{"formula": "As7CrCu20O40", "sg": "P1", "xc": "r²SCAN+U", "mass per unit volume [g/cc]": 5.26, "energy relative to competing phases [meV per atom]": 16}
{"formula": "yttrium iridium telluride (Y2IrTe)", "sg": "R-3m", "xc": "r²SCAN+rVV10", "mass per unit volume [g/cc]": 7.89, "energy relative to competing phases [meV per atom]": 102, "cohesive energy of the solid [eV per atom]": 5.85, "DOS at the Fermi level [per eV per atom]": 0.62}
{"formula": "intermetallic Ti3Ga4", "sg": "I4/mmm", "xc": "r2SCAN meta-GGA", "mass per unit volume [g/cc]": 6.27, "energy relative to competing phases [meV per atom]": 51, "cohesive energy of the solid [eV per atom]": 4.09, "DOS at the Fermi level [per eV per atom]": 0.70}
{"formula": "CuBe15O16", "sg": "Cm", "case": "(010) surface", "xc": "r2SCAN meta-GGA", "specific surface energy [J/m^2]": 1.40}
{"formula": "Tb2In3Pb3", "sg": "Pmmm", "xc": "r²SCAN+rVV10", "heat of formation [eV per atom]": -0.48}
{"formula": "intermetallic LiLaNi", "sg": "Cmcm", "xc": "r2SCAN meta-GGA", "total magnetic moment per atom [μ_B/atom]": 0.00}
{"formula": "intermetallic Y5Ir3(101) slab", "sg": "P4/ncc", "xc": "r2SCAN meta-GGA", "work function Φ [eV]": 3.05}
{"formula": "AlCuGeTe4", "sg": "I-4", "xc": "the study of doping limits (r²SCAN, against HSE06's band edges)", "n-type pinning energy below the CBM [eV]": 0.11, "p-type doping limit above the VBM [eV]": 0.28, "larger of the doping-limit offsets EC − E_lim(n) and E_lim(p) − EV [eV]": 0.28}
{"formula": "CuAu-ordered GaAlAs2", "sg": "P-4m2", "case": "(001) surface", "xc": "r²SCAN+rVV10", "specific surface energy [J/m^2]": 1.09}
{"formula": "BCs3P2", "sg": "C2/c", "xc": "HSE06 hybrid DFT", "theoretical band gap [eV]": 2.41}
{"formula": "intermetallic MnCo2Ni8", "sg": "C2/m", "xc": "r2SCAN meta-GGA", "total magnetic moment per atom [μ_B/atom]": 1.18}
{"formula": "intermetallic Li2CuSn", "sg": "F-43m", "case": "H in an interstitial position (H_i)", "xc": "r2SCAN meta-GGA", "binding energy for single-H insertion [eV]": -0.51, "ΔV_rel(H_i) [Å³]": 6.6, "total magnetic moment of the cell with one extra H atom relative to the pristine cell [Bohr magnetons]": 0.00}
{"formula": "magnesium zirconium tin phosphide (Mg16ZrSn15P32)", "sg": "I-4", "xc": "r²SCANh", "total magnetic moment per atom [μ_B/atom]": 0.00}
{"formula": "wurtzite-derived CdGeN2", "xc": "r2SCAN meta-GGA", "mass per unit volume [g/cc]": 6.72, "energy relative to competing phases [meV per atom]": -10, "cohesive energy of the solid [eV per atom]": 3.72}
{"formula": "intermetallic Nb2Sn(001) slab", "sg": "I4/mmm", "xc": "r2SCAN meta-GGA", "specific surface energy [J/m^2]": 1.88}
{"formula": "strontium bismuth oxide (SrBi2O4)", "sg": "C2/m", "case": "Sr-site In (In_Sr)", "xc": "the study of a defect in HSE06 (with r²SCAN+rVV10's lattice and size correction)", "HSE06 donor charge transition level below the conduction band minimum [eV]": 0.33, "HSE06 acceptor ionisation energy of the defect, measured from the top of the valence band [eV]": 3.45, "HSE06-calculated depth ΔE of the deepest defect level from the closer of Ec and Ev [eV]": 0.33}
{"formula": "platinum indium germanide (Pt5InGe)", "sg": "P4/mmm", "xc": "r2SCAN meta-GGA", "total magnetic moment per atom [μ_B/atom]": 0.00}
{"formula": "Be8BiCd8P31Sn16", "sg": "P1", "xc": "r²SCANh", "total magnetic moment per atom [μ_B/atom]": 0.00}
{"formula": "Cs3Sr2F7", "sg": "I4/mmm", "xc": "HSE06 hybrid DFT", "theoretical band gap [eV]": 7.88}
{"formula": "intermetallic NdPt3Cu2", "sg": "P6/mmm", "xc": "r2SCAN meta-GGA", "average volume per atom [A^3/atom]": 17.1}
{"formula": "ternary skutterudite Co2Se3Sn3", "xc": "r2SCAN meta-GGA", "bulk modulus K [GPa]": 91}
{"formula": "μ-Fe7Nb6(11-20) slab", "case": "slab: large", "xc": "r2SCAN meta-GGA", "COOH adsorption energy (r2SCAN) [eV]": -2.43, "HCOO adsorption energy (r2SCAN) [eV]": -3.67, "r2SCAN adsorption energy difference (COOH minus HCOO) [eV]": 1.243}
{"formula": "In3AlN4", "sg": "Pmn21", "xc": "r2SCAN meta-GGA", "total magnetic moment per atom [μ_B/atom]": 0.00}
{"formula": "PrPdHg5", "sg": "P4/mmm", "case": "(001) surface", "xc": "RPBE", "remark": "relaxed again to a volume 8% larger than its try's", "energy of hydrogen adsorption with the revised Perdew–Burke–Ernzerhof (RPBE) functional [eV]": 0.38}